- RuBr2F (#71): r²SCAN+rVV10 E_exf per unit area 16.7 meV Å⁻², E_exf 61 meV/atom, Fermi-level DOS of the isolated layer 0.57 per eV per atom, monolayer WF 5.46 eV
- KNaSmTaO5 (#129), N substituting for O (N(O)), site 2c at 0.25 0.25 0.96: HSE06 (remark: 4f levels left out) acceptor level (−/0) above E_v 1.86 eV, acceptor level (−/0) below E_c 3.22 eV
- HfZrO4 (Pc), Sr on Hf's site next to W on Hf's site, an ordered alloy: HSE06 (remark: some electrons of Sr_Hf–W_Hf(-5) may be the host's own; Sr_Hf–W_Hf(-5) may not be converged; some electrons of W_Hf(-3) may be the host's own) complex binding energy for (Sr(Hf)–W(Hf))^{5-} from Sr(Hf)^{2-} + W(Hf)^{3-} (positive if bound) -0.47 eV
- ordered chalcopyrite zinc tin phosphide, interstitial H (H(i)): r²SCAN with HSE06 band edges transition level (−/+) above E_v 1.14 eV, transition level (−/+) below E_c 0.54 eV
- CsTi2Cl7 (#11), (001)-oriented surface, terminated by Cs (out of CsCl3) over 3 Cl (out of CsCl3) and Ti2Cl: r²SCAN+U+rVV10 surface energy per unit area 0.30 J m⁻²
- C15 LuFe2, (111)-oriented surface, terminated by Fe over Lu and, on the other side, terminated by Lu over 3 Fe: r2SCAN average surface formation energy 1.81 J m⁻², average tensile surface stress (τ_11 + τ_22)/2 2.0 N/m
- Ba2Nd2Cu2Ti2O11 (#123), (101)-oriented surface, terminated by a half layer of Nd over CuO2: r2SCAN surface relaxation Δz of the outer Nd atoms (relative to the slab center, outward positive) -0.46 angstrom
- BiMg2O2(PO4) (#62), vanadium substituting for Mg, site 4c at 0.41 0.25 0.8: r²SCAN with HSE06 band edges number of unpaired electrons in the +3 charge state 0.00, number of unpaired electrons in the +2 charge state 1, number of unpaired electrons in the +1 charge state 2, number of unpaired electrons in the 0 charge state 3
- YTe2Se (#63): r²SCAN+rVV10 interlayer spacing in the crystal 12.42 angstrom, d_min (interlayer, atom to atom) 4.28 angstrom
- CdZnS2 (Pna21), S on Zn's site: r²SCAN with HSE06 band edges double donor level (+/2+) above E_v 0.34 eV, double donor level (+/2+) below E_c 2.34 eV, donor level (0/+) above E_v 0.76 eV, donor level (0/+) below E_c 1.92 eV, acceptor level (−/0) above E_v 1.91 eV, acceptor level (−/0) below E_c 0.78 eV
- Sr5As2OS (#123), (101)-oriented surface, terminated by a half layer of Sr2O over Sr: r²SCAN+rVV10 surface energy per unit area 0.94 J m⁻²
- Ba4SrGa5Sn (#187), (10-10)-oriented surface, terminated by a half layer of Ba over 2 Ga: r2SCAN workfunction 2.11 eV
- reidite (zirconium orthosilicate) (#88), Al substituting for Zr (Al(Zr)): r²SCAN with HSE06 band edges (remark: further charges may be stable) zero-phonon transition energy for electron capture by the q = 0 defect 4.71 eV, E_rel (e⁻ capture at q = 0) 1.11 eV, avg. phonon energy (e⁻ capture at q = 0) 77 meV, Huang–Rhys factor S (lower bound, electron capture, q = 0) 14.4, classical barrier for nonradiative electron capture in the 0 charge state 2.94 eV, E_em (radiative e⁻ capture, initial charge 0) 3.61 eV
- NdPt5 (#191), (10-11)-oriented surface, terminated by a half layer of Pt over Pt and Pt and, on the other side, terminated by a half layer of Pt over NdPt2: r2SCAN average surface formation energy 1.84 J m⁻², average tensile surface stress (τ_11 + τ_22)/2 1.9 N/m
- YAlF6 (#225), Zr substituting for Y (Zr(Y)): r²SCAN with HSE06 band edges ZPL energy for hole capture by the 0 charge state 7.25 eV, lattice reorganization energy λ (h⁺ capture, initial q = 0) 1.84 eV, mean phonon energy of the q → q + 1 hole-capture transition with q = 0 70 meV, lower limit of the Huang-Rhys parameter for hole capture at q = 0 26.4, classical barrier for nonradiative hole capture in charge state 0 3.97 eV, peak emission energy E_em for hole capture at charge 0 (if radiative) 5.41 eV
- SrMoxRu1−xO3 (x = 0.75) (#123), random solid solution: r²SCAN+U mean abs. μ_spin in Mo spheres 1.01 μ_B, mean abs. μ_spin in Ru spheres 0.96 μ_B
- polar orthorhombic hafnia (#29), Mg-H pair (Mg(Hf)–H(i)): HSE06 transition level (3−/−) above E_v 4.52 eV, transition level (3−/−) below E_c 1.57 eV
- LaNi2Al3 (#63), Pd as a dilute alloying solute: r2SCAN (remark: it replaces Ni) solution energy at the solubility limit 0.21 eV, volume change 6.6 Å³ per solute atom
- w-aluminum nitride, Zn-Zn pair (Zn(Al)–Zn(Al)): HSE06 donor level (0/+) above E_v 0.29 eV, donor level (0/+) below E_c 5.31 eV, acceptor level (−/0) above E_v 0.73 eV, acceptor level (−/0) below E_c 4.87 eV, double acceptor level (2−/−) above E_v 1.81 eV, double acceptor level (2−/−) below E_c 3.79 eV
- MgCrO4 (Cmcm), (112) surface, ending in O over O, O and CrO, from the bulk band edges: HSE06 ionisation energy 9.14 eV
- 15R-zinc sulphide, Zn-site vacancy (V(Zn)), site 3a at 0 0 0: HSE06 transition level (0/2+) above E_v 0.60 eV, transition level (0/2+) below E_c 2.82 eV, acceptor level (−/0) above E_v 1.02 eV, acceptor level (−/0) below E_c 2.40 eV, double acceptor level (2−/−) above E_v 1.06 eV, double acceptor level (2−/−) below E_c 2.36 eV
- hexagonal boron nitride, N-vacancy pair (N(B)–V(B)): r2SCAN donor level (0/+) above E_v 1.08 eV, acceptor level (−/0) above E_v 2.86 eV, double acceptor level (2−/−) above E_v 3.55 eV
- TeOF2 (P21), interstitial O: HSE06 donor level (0/+) above E_v 1.68 eV, donor level (0/+) below E_c 4.02 eV, transition level (2−/0) above E_v 2.51 eV, transition level (2−/0) below E_c 3.19 eV
- CdI2-type zirconium diselenide, Ta substituting for Zr (Ta(Zr)): r²SCAN+rVV10 with HSE06 band edges number of unpaired electrons in the +1 charge state 0.00, number of unpaired electrons in the 0 charge state 1